Calculated properties

formula, space group, system, theory, remark, result
monoclinic InLi3Cl6, -, -, r2SCAN+rVV10, -, volume 20.5 Å³/atom
Ca2LiBC2, P4_2/mnm, -, r2SCAN, -, net moment 0.00 μB/atom
MgPdAl, Cmcm, -, r2SCAN, -, phonon-limited resistivity at 300 K along the best direction 8.19 μΩ cm; ratio of the highest to the lowest resistivity by direction 1.96; phonon-limited resistivity at 77 K by Ziman's formula in r2SCAN 1.77 μΩ cm; rise of the phonon-limited resistivity with temperature at 300 K in r2SCAN 0.36 % per K; Drude lifetime of the electrons at 300 K in r2SCAN 11.2 fs; plasma energy in r2SCAN 6.36 eV
ZnPb2Te3, R3m, -, HSE06, -, calculated least direct gap 1.25 eV
Al2GaAsSe3, Pmm2, -, r2SCAN+rVV10, -, net moment 0.00 μB/atom
BaSb2Se2S2, P-1, -, r2SCAN, -, volume 32.4 Å³/atom
Ru2ZrSi2, I4/mmm, -, PBE, -, net moment 0.00 μB/atom
Ga2Zn2La, I4/mmm, -, r2SCAN, -, volume 19.5 Å³/atom
Sc2KAsS2, P-3m1, -, r2SCAN, -, net moment 0.00 μB/atom
Ta2SrBaO7, Immm, -, r2SCAN+rVV10, -, change of the mean refractive index with pressure 2.07 10⁻³ per GPa; largest stress-optic coefficient 5.7 per TPa; largest acousto-optic figure of merit for longitudinal sound 1.02 10⁻¹⁵ s³/kg; largest Brillouin figure n⁷p²/ρv 75.1 10⁻⁹ m² s/kg
Ti2CO, R-3m, -, PBEsol, -, logarithmic mean energy of the phonons that couple 37.2 meV; London penetration depth without defects 39 nm; coherence length without defects 697 nm; spread of the superconducting gap over the Fermi surface 64 %; product of λ and the phonons' mean square energy 804 meV²
Sn2AlLiSb4, I-4, -, r2SCAN+rVV10, -, density 4.95 g/cm³; energy above competing phases 44 meV/atom; cohesive energy 3.08 eV/atom
ScCuS2, P3m1, -, r2SCAN, without LO-TO splitting, top optical phonon 371 cm-1
RbIBr2, P21/m, -, HSE06, -, calculated least direct gap 2.80 eV
elpasolite NaCs2SbCl6, -, -, r2SCAN+rVV10, -, calculated least direct gap 3.55 eV
AgCsH2, P4/mmm, -, DD-RSH-CAM with spin-orbit coupling, -, calculated band gap 3.52 eV
rhombohedral TiBaO3, -, temperature: 300, r2SCAN, -, share of the heat-carrying phonons' scattering that is by four-phonon collisions at 300 K by the Boltzmann equation in r2SCAN 6 %; free path beyond which half of the heat is carried at 300 K by the Boltzmann equation in r2SCAN 30.1 nm
Ni3ZnCs2S4, C222, -, PBEsol, -, density 5.23 g/cm³; states at Fermi level 0.78 per eV per atom
GeBr2, R-3m, -, "r2SCAN+D4, averaged at 300 K", -, mean hole mass 1.39 mₑ
RbCaIrH6, R3m, -, r2SCAN, -, volume 14.8 Å³/atom
TlSbSe2, R3m, "gap: HSE06, wavelength: 589, thickness: 500", r2SCAN with independent particles and HSE06's gap, -, electronic permittivity by independent particles 17.48
Pd3Rb2S4, Fddd, -, perturbation theory (r2SCAN), -, "electronic permittivity, as AMSET was given it 6.0"
TaI2BrF6, P1, -, r2SCAN+D4, -, density 4.48 g/cm³; energy above competing phases 16 meV/atom
SnInNi3S2, R-3m, -, PBEsol with the coupling to phonons, -, Sommerfeld coefficient γ 10.52 mJ/(mol K²)